the reaction Ir(C2H4)2(Cp)* → Ir(cyclo[CCHCHCHCH])(C2H4)2* + H* on Ir(111) precovered with 5.6 NH per nm², 1.61 nm² cell by rev-vdW-DF2 (remark: this method missed its lab check on clean surfaces' barriers; counts from the reactant's rearranged layer; the search may have missed a lower arrangement of the layer) => energy of the transition state relative to the gas-phase reactant -0.27 eV
dissociation of adsorbed TaI₅ into adsorbed TaI₄ and adsorbed I on the Si-terminated (101̄2) surface of TaSi₂ precovered with 6.5 I per nm², surface cell area 1.53 nm² by optB88-vdW//rev-vdW-DF2 (remark: the same calculation in rev-vdW-DF2 missed its lab check on clean surfaces' barriers; the surface itself rearranges; the search may have missed a lower arrangement of the layer; the barrier may be too low, as DFT didn't follow the whole path) => energy of the transition state relative to the gas-phase reactant 0.27 eV
the reaction SiH3CH3* → CH3* + SiH3* on Si-terminated NbSi2(10-12) precovered with 9.1 Cl per nm², 1.53 nm² cell by r²SCAN+rVV10//rev-vdW-DF2 (remark: the same calculation in rev-vdW-DF2 missed its lab check on clean surfaces' barriers; the layer has a lower arrangement that the search missed; the surface itself rearranges; the layer rearranges into a lower form than its reference; the search may have missed a lower arrangement of the layer; may include a further rebuilding of the surface; only an estimate, as no saddle converged) => energy of the transition state relative to the gas-phase reactant 1.08 eV
H abstraction from CH₃CH₂I* forming CH₂CH₂I* and H* on Rh(111) functionalized with 1.9 acac per nm², 1.57 nm² cell, acac: acetylacetonate by r²SCAN+rVV10//rev-vdW-DF2 (remark: the same calculation in rev-vdW-DF2 missed its lab check on clean surfaces' barriers; any barrier to entering the layer is left out; the slab's lower magnetic state isn't used) => energy of the transition state relative to the gas-phase reactant -0.45 eV
reaction Ti(CH3)Cl3* → Ti(CH2)Cl3* + H* on Al-terminated γ-TiAl(110) precovered with 3.7 CH3CH(CH2)CH3 per nm², surface cell area 1.37 nm² by r²SCAN+rVV10//rev-vdW-DF2 (remark: the same calculation in rev-vdW-DF2 missed its lab check on clean surfaces' barriers; the barrier may be too high, as the path starts above the reactants' lowest state; the surface itself rearranges; the layer rearranges into a higher form than its reference, and a lower one may exist; may include a further rebuilding of the surface; any barrier to entering the layer is left out; the slab's lower magnetic state isn't used) => energy of the transition state relative to the gas-phase reactant 0.06 eV
the reaction Si2Cl6* → 2 SiCl3* on Si-terminated IrSi(011) (axes b < a < c) precovered with 19.1 Ir per nm², 1.57 nm² cell by rev-vdW-DF2 (remark: this method missed its lab check on clean surfaces' barriers; DFT didn't follow the whole path; the saddle is mainly another motion than the bond's breaking) => energy of the transition state relative to the gas-phase reactant -0.20 eV
the reaction CH3CH2I* → CH3CHI* + H* on Ru(0001) precovered with 2.0 CH2CHCHCH2 per nm², 1.02 nm² cell by r²SCAN+rVV10//rev-vdW-DF2 (remark: the same calculation in rev-vdW-DF2 missed its lab check on clean surfaces' barriers; any barrier to entering the layer is left out; only an estimate, as no saddle converged; further bonds break past the saddle; the top lies below the separated reactants or products) => energy of the transition state relative to the gas-phase reactant -0.79 eV
MoF₄–F bond-breaking step MoF₅* → MoF₄* + F* on Si-terminated t-MoSi₂(112) with 6.5 CH₃ nm⁻² preadsorbed, surface cell area 1.24 nm² by RPBE//rev-vdW-DF2 (remark: the layer has a lower arrangement that the search missed; the saddle has no imaginary mode on a rigid slab; the surface itself rearranges; the layer rearranges into a higher form than its reference, and a lower one may exist; may include a further rebuilding of the surface) => energy of the transition state relative to the gas-phase reactant 1.52 eV, energy of the transition state less that on the clean surface, both relative to the gas 3.06 eV
reaction Al(CH3)2Cl* → Al(CH3)2* + Cl* on Al-terminated θ-CuAl2(001) precovered with 3.8 (Cp) per nm², surface cell area 1.83 nm² by rev-vdW-DF2 (remark: this method missed its lab check on clean surfaces' barriers; the barrier may be far too high, as the path may not begin at the reactant's lowest pose; the surface itself rearranges; the layer rearranges into a higher form than its reference, and a lower one may exist; the search may have missed a lower arrangement of the layer; any barrier to entering the layer is left out; only an estimate, as no saddle converged) => energy of the transition state relative to the gas-phase reactant 0.28 eV
the reaction CoH(PF3)4* → CoH(PF3)3* + PF3* on Co/Si-terminated CoSi(100) precovered with 6.4 Cl per nm², 1.56 nm² cell by RPBE//rev-vdW-DF2 => energy of the transition state relative to the gas-phase reactant 2.16 eV
the reaction SiCl2F2* → SiClF2* + Cl* on Co/Si-terminated CoSi2(110) by RPBE//rev-vdW-DF2 => energy of the transition state relative to the gas-phase reactant 1.09 eV
reaction MoCp2Cl2* → MoCp2Cl* + Cl* on Mo(110) precovered with 5.7 CH3 per nm², surface cell area 1.75 nm² by rev-vdW-DF2 (remark: this method missed its lab check on clean surfaces' barriers; any barrier to entering the layer is left out) => energy of the transition state relative to the gas-phase reactant -0.56 eV
reaction RuCp2* → Ru(Cp)* + (Cp)* on Al-terminated RuAl(100) precovered with 16.1 H per nm², surface cell area 1.61 nm² by RPBE//rev-vdW-DF2 (remark: any barrier to entering the layer is left out; the saddle is mainly another motion than the bond's breaking) => energy of the transition state relative to the gas-phase reactant 1.08 eV
SiH₃CH₃* → SiH₂CH₃* + H* on Si-terminated C54-TiSi₂(111) with 15.4 F/nm² preadsorbed, surface cell area 1.36 nm² by r²SCAN+rVV10//rev-vdW-DF2 (remark: the same calculation in rev-vdW-DF2 missed its lab check on clean surfaces' barriers; the layer has a lower arrangement that the search missed; the surface itself rearranges; counts from the reactant's rearranged layer; the top may be too high, as its layer is in a higher form than the reactant's; may include a further rebuilding of the surface) => energy of the transition state relative to the gas-phase reactant 1.85 eV
reaction Ni(CH2CHCH2)(Cp)* → Ni(Cp)* + CH2CHCH2* on Ni-terminated δ-Ni2Si(100) (axes b < a < c) precovered with 7.6 H per nm², surface cell area 1.05 nm² by rev-vdW-DF2 (remark: this method missed its lab check on clean surfaces' barriers; the layer rearranges into a higher form than its reference, and a lower one may exist; close to its periodic image, so may depend on the cell's size; a lower path may have been missed; only an estimate, as no saddle converged) => energy of the transition state relative to the gas-phase reactant -1.37 eV
dissociation of adsorbed TaI₅ into TaI₄* and I* on Al-terminated Al₃Ta(110) bearing 3.6 CH₃CH(CH₂)CH₃ per nm², surface cell area 1.4 nm² by rev-vdW-DF2 (remark: this method missed its lab check on clean surfaces' barriers; the layer rearranges into a higher form than its reference, and a lower one may exist; any barrier to entering the layer is left out) => energy of the transition state relative to the gas-phase reactant -0.51 eV